Calculated properties

r²SCAN+rVV10 predicts that a vacuum-separated HfO2 (-111) slab containing 5 cation layers and constructed from the monoclinic structure (space group P21/c) (3 HCl adsorbed on each surface per 44 Å² cell) (remark: not checked against measurements) has a mean bond length in cation layer 1 (counted from the surface, mean of both faces) of 2.166 Å, a mean bond length in cation layer 2 (counted from the surface, mean of both faces) of 2.122 Å and a mean bond length in cation layer 3 (counted from the surface, mean of both faces) of 2.124 Å. r²SCAN+rVV10//rev-vdW-DF2 predicts that the reaction Rh(CH2CHCH2)3* → Rh(CH2CHCH2)2* + CH2CHCH2* on Rh(111) precovered with 12.7 H per nm² (1.57 nm² cell) (remark: the same calculation in rev-vdW-DF2 missed its lab check on clean surfaces' barriers; DFT didn't follow the whole path; the slab's lower magnetic state isn't used) has an activation barrier from the adsorbed reactant of 0.24 eV. r²SCAN with half a core hole gives an O atom (neighbours Ga at 1.84 Å (which has 4 O), Ga at 1.90 Å (4 O), Zn at 2.12 Å (4 O)) in amorphous multicomponent oxide with In, Ga and Zn cations in a mole ratio of 1:3:6 (pristine, quenched model 2, 1 eV broadening, energies calibrated against the measured ZnO peak) (remark: not checked against measurements; a learned potential made the glass) a peak cross-section of the O K-edge absorption (1st of 2 peaks) of 1.42 Mb and a peak cross-section of the O K-edge absorption (2nd of 2 peaks) of 0.58 Mb. transition-state theory on r²SCAN+rVV10 gives the reaction Si-O + HCl → Si-Cl + H-O of one molecule with one Si-O bond in OSG (SiCOH) with two methyl groups per three Si atoms (modeled as Si27C18O45H54) (one site selected for low final-state energy, d(Si–O) = 1.64 Å, ∠Si–O–Si = 140°, attacked Si with 3 O and 1 C neighbors, leaving O with 2 Si) (remark: not checked against measurements; the glass is a bond-switching model; rough, as the saddle's unstable mode wasn't resolved; no tunnelling or back reaction) a log10 of the prefactor in s⁻¹ (including the zero-point term, 25 °C) of 10.9, a log10 of the rate constant in s⁻¹ (once the molecule is beside the bond, 400 °C) of 2.3, a log10 of the rate per bond in s⁻¹ (in equilibrium with the gas at 1 bar, 400 °C) of -3.1, a log10 of the prefactor in s⁻¹ (including the zero-point term, 400 °C) of 11.4, a log10 of the rate constant in s⁻¹ (once the molecule is beside the bond, 900 °C) of 6.3 and a log10 of the rate per bond in s⁻¹ (in equilibrium with the gas at 1 bar, 900 °C) of 0.5. HSE06 on r²SCAN geometries predicts that a Ga atom (bonded to 4 O; 2.24 Å from the defect) at interstitial H (charge -1; as H on metal; nearest metals Zn at 1.6 Å, Ga at 2.2 Å, Ga at 2.4 Å, Ga at 2.9 Å and Ga at 3.0 Å) in amorphous Ga-Zn mixed oxide with a molar Ga-to-Zn ratio of 1:1 (remark: such values missed their lab check; a learned potential made the glass; usually not the lowest form at this charge; the sign means little, as η is near 1) has a quadrupole coupling C_Q of ⁷¹Ga of -23.5 MHz. r²SCAN+rVV10 with HSE06 band edges gives Ti replacing Al (TiAl) in AlSb (remark: this method missed its lab check) a highest stable charge of 1 e and a lowest stable charge of -1 e. harmonic transition-state theory on RPBE//rev-vdW-DF2 predicts that the reaction AlCl* → Al* + Cl* on Al-terminated Al3Ta(110) (remark: the saddle is mainly another motion than the bond's breaking) has a log10 of the forward rate constant in s⁻¹ (200 °C) of 11.5, a log10 of the forward rate constant in s⁻¹ (300 °C) of 11.7, a log10 of the forward rate constant in s⁻¹ (400 °C) of 11.9, a log10 of the backward rate constant in s⁻¹ (300 °C, per site at unit coverages) of 9.3 and a log10 of the reaction probability per collision from the gas (300 °C) of 0.0. r²SCAN+rVV10 gives Cu(111) slab, initially bare, with O surface coverage of 18.2 atoms per square nanometre (simulation cell with a 0.66 nm² cross-section parallel to the surface) (remark: a rebuilt layer, which a real surface needn't reach; r2SCAN+rVV10's magnetism here may be an artefact) a mean Bader charge before the modification (lifted surface Cu bonded to 2 O of the added atoms) of -0.03 e, a mean Bader charge after the modification (lifted surface Cu bonded to 2 O of the added atoms) of 0.67 e, a mean length of the intact back bonds to Cu before the modification (lifted surface Cu bonded to 2 O of the added atoms) of 2.518 Å and a mean length of the intact back bonds to Cu after the modification (lifted surface Cu bonded to 2 O of the added atoms) of 2.730 Å. a collision-limit estimate on PBE0-D3(BJ) gives the gas-phase reaction SnCl3(OEt) → SnCl3 + OEt (remark: not checked against measurements) a log10 of an upper bound on the high-pressure rate constant in s⁻¹ (200 °C) of -11.2, a log10 of an upper bound on the high-pressure rate constant in s⁻¹ (300 °C) of -5.8 and a log10 of an upper bound on the high-pressure rate constant in s⁻¹ (400 °C) of -2.0. DFT (r2SCAN) gives a Ga atom (bonded to 4 O; 2.69 Å from the defect) at interstitial H (charge +1; as a hydroxyl; nearest metals In at 2.6 Å, Ga at 2.7 Å, Zn at 2.7 Å, Zn at 2.8 Å and Ga at 3.0 Å) in am-InGaZnO4 (remark: such values missed their lab check; a learned potential made the glass) a quadrupole coupling C_Q of ⁷¹Ga of 8.7 MHz and a field-gradient asymmetry η of 0.65. rev-vdW-DF2 on r²SCAN+rVV10 geometries predicts that one Ta atom on free-standing monolayer 1T-PtSe2 with one Se vacancy in the upper face (remark: not checked against measurements; may not be converged; from below, a trap on the path costs more to leave; assumes that the spin changes freely) has a barrier to pass through the sheet from where it lands (from above) of 2.95 eV and a barrier to pass through the sheet from where it lands (from below) of 0.08 eV. PBEsol ΔSCF on r²SCAN+rVV10 geometries predicts that a C atom (bonded to 3 F and C) of intact adsorbed CF3COOH on hydroxylated α-Al2O3(0001) slab carrying 15.3 bridging OH groups per square nanometer of surface (areal coverage of 0.73 per square nanometer) (remark: not checked against measurements; partly dissociated, with a bond stretched by over 18%) has a core-level C 1s binding-energy shift (relative to C bonded to 3 F and C in gaseous CF3COOH) of -2.25 eV. scalar-relativistic r²SCAN predicts that an isolated pair of neutral Hg atoms (lowest electronic state found, spin-unrestricted) has a net number of unpaired spins (1.8 Å apart) of 0.00, a net number of unpaired spins (2 Å apart) of 0.00, a net number of unpaired spins (2.2 Å apart) of 0.00, a net number of unpaired spins (2.4 Å apart) of 0.00, a net number of unpaired spins (2.6 Å apart) of 0.00 and a net number of unpaired spins (2.8 Å apart) of 0.00. rev-vdW-DF2//r²SCAN+rVV10 gives HfCl4 adsorbed on a full inhibitor layer of 1,2,4-triazole (bound by triazole + OH* → C2H2N3* + H2O; 3.4 per nm²) on a-SiO2 (4.1 OH/nm²) (cell footprint 1.45 nm²) (remark: not checked against measurements; one patch of a glass that a learned potential made; the slab has a lower form) a molecular adsorption energy (negative if bound) of -1.34 eV. PBEsol on r²SCAN geometries gives an additional titanium atom in the amorphous WN matrix (starting positions at the largest voids, after relaxation, mean over sites) (remark: not checked against measurements; a learned potential made the glass) a solution energy (against bulk Ti) of -2.62 eV. PBEsol on HSE06 geometries predicts that the model's 29 O atoms bonded to three Hf in the amorphous HfO2 in a stack of La-doped HfO2/SiO2/Si(001) (remark: atoms' shifts narrowly missed their lab check; one small model of the interface; includes this model's interface dipole) has a mean initial-state O 1s binding-energy shift (relative to the mean line inside the amorphous SiO2 on the channel's upper face) of -0.66 eV, a lowest initial-state O 1s binding-energy shift (relative to the mean line inside the amorphous SiO2 on the channel's upper face) of -1.09 eV and a highest initial-state O 1s binding-energy shift (relative to the mean line inside the amorphous SiO2 on the channel's upper face) of -0.12 eV. r²SCAN+rVV10 predicts that monoclinic ZrO2 (P21/c) in which lanthanum takes 6.25% of the metal sites by successively filling neighboring metal planes normal to the polar phase's c axis and is compensated by vacancies at 1.56% of the oxygen positions (unstrained Zr30La2O63 supercell) (remark: not checked against measurements) has a mean optical permittivity of 4.86. B3LYP-D4/C-PCM gives the aqueous cleavage of the Al-O bond of Al(OH)2(H2O)-OSi(OH)3 (a cluster model of a silicate of Al) by two HF (route starting with metal binding of the new group, in 1 M pre-associated etchant with 3 extra explicit solvent waters) (remark: this method missed its lab check; the metal has fewer neighbors than in many solids, so may react far more easily than its film; the metal may hold too few waters; ωB97M-V's barriers on metals are below measured ones; forms with a further bridge, which can be much lower, were left out) a Gibbs energy rise at 25 °C (between the two points that set ωB97M-V's barrier) of 37.8 kJ/mol. transition-state theory on r²SCAN+rVV10 gives the reaction N-H* + Hf(MeCp)2Me2 → N-Hf(MeCp)2Me* + CH4 (Hf(MeCp)2Me2 = dimethylbis(methylcyclopentadienyl)hafnium) at a full inhibitor layer of acetylacetone (enol) (bound by Hacac + NH2* → C5H7O2* + NH3; 3.4 per nm²) on amorphous Si3N4 surface with 4.3 NH2 nm⁻² and 4.3 NH nm⁻² (1.16 nm² surface unit cell, gas-phase pressure of 10 Pa) (remark: not checked against measurements; from a constrained structure, not a true saddle; its edge-sharing tetrahedra may be unusually reactive; one patch of a glass that a learned potential made; the slab has a lower form; with estimated vibrations) a log10 of the prefactor of the reaction from the adsorbed state in s⁻¹ (250 °C) of 11.3 and a log10 of the rate constant of the reaction from the adsorbed state in s⁻¹ (250 °C) of -70.4. DFT (r2SCAN) predicts that an In atom (bonded to 5 O; 3.30 Å from the defect) at an O vacancy holding two H (charge +2; as one H on metal and a hydroxyl; the missing O was bonded to 3 In and 1 Zn; nearest metals Zn at 1.8 Å, In at 2.1 Å, In at 2.4 Å, In at 2.4 Å and Ga at 3.8 Å) in amorphous multicomponent oxide with In, Ga and Zn cations in a mole ratio of 2:1:1 (remark: such values missed their lab check, which had only other elements; a learned potential made the glass) has a quadrupole coupling C_Q of ¹¹⁵In of 194 MHz and a field-gradient asymmetry η of 0.33. hybrid DFT (HSE06) gives Cr on Ti's site in tetragonal PbTiO3 in P4mm a distance from the Cr atom to its nearest neighbour, O (charge +1) of 1.57 Å, a displacement of the Cr atom from the lattice site (charge +1) of 0.03 Å, a distance from the Cr atom to its nearest neighbour, O (charge 0) of 1.67 Å, a displacement of the Cr atom from the lattice site (charge 0) of 0.06 Å, a distance from the Cr atom to its nearest neighbour, O (charge -1) of 1.87 Å and a displacement of the Cr atom from the lattice site (charge -1) of 0.16 Å. HSE06 ΔSCF on r²SCAN+rVV10 geometries gives a surface Ti atom (bonded to 5 O; 0.9 Å below the surface's top heavy atom; one of 6 alike) of clean anatase TiO2(101) surface (remark: less sure for a transition metal in a compound) a core-level Ti 2p3/2 binding-energy shift (relative to the substrate's own line) of -0.21 eV. ωB97X-D3(BJ) predicts that gaseous ReO3Br⁺ (doublet, cation of: bromotrioxorhenium) has a shortest Re-O distance (center to ligand) of 1.660 Å, a longest Re-O distance (center to ligand) of 1.835 Å, a Re-Br distance of 2.302 Å, a smallest Br-Re-O angle of 110 degrees, a largest Br-Re-O angle of 113 degrees and a smallest O-Re-O angle of 107 degrees. hybrid DFT (HSE06) predicts that the complex formed by an interstitial C atom and an interstitial H atom (C_i–H_i) in Si (charge 0, spin 1/2, about C1 symmetry, nucleus: C with 1 H at 1.10 Å and 3 Si at 1.84 to 1.91 Å, part of the defect, 1.84 Å from the atom with the most spin) (remark: rough, as it's sensitive to the k-mesh) has a principal ¹³C hyperfine value (smallest in size) of 3.59 MHz, a principal ¹³C hyperfine value (middle in size) of 3.97 MHz, a principal ¹³C hyperfine value (largest in size) of 10.5 MHz and a core-polarization part of the isotropic ¹³C hyperfine coupling of -1.43 MHz.